| formula | symmetry | method | VB1–VB2 splitting in the spin channel of the VBM [eV] |
|---|---|---|---|
| UBi$_3$Rb$_3$S$_8$ | R$\bar{3}$m | r²SCAN+rVV10 | 0.01 |
| Ga$_2$MnBr$_4$Cl$_4$ | C2/m | r²SCAN+U+rVV10 | 0.06 |